1. near-interface V_Si at SiO2/4H-SiC(11-20), depth 0.7 Å on the 4H-SiC side of interface 1, 3C+1O coordination: DFT-HSE06 (remark: one site in one model; this method missed its lab check) C-13 Fermi contact hyperfine constant A_iso of the most spin-polarized atom, charge state -2 50.5 MHz